First-principles data

r2SCAN+rVV10 predicts that a polar o-phase (Pca21) HfO2 (111) film with 5 layers of metal ions and vacuum on both sides (polar axis c, with 2 × (F⁻ added on the positive face and O replaced by F on the negative face) per 45 Å² cell) (remark: not checked against measurements) has an average bond length d_avg of F coordinated to 2 metal atoms at the surface with positive polarization charge of 2.15 angstrom, an average q_Bader of F bound to 2 cations (P+ face) of -0.78 e, an average bond length d_avg of O coordinated to 3 metal atoms at the surface with positive polarization charge of 2.15 angstrom, an average q_Bader of O bound to 3 cations (P+ face) of -1.32 e, an average bond length d_avg of O coordinated to 4 metal atoms at the surface with positive polarization charge of 2.17 angstrom and an average q_Bader of O bound to 4 cations (P+ face) of -1.33 e.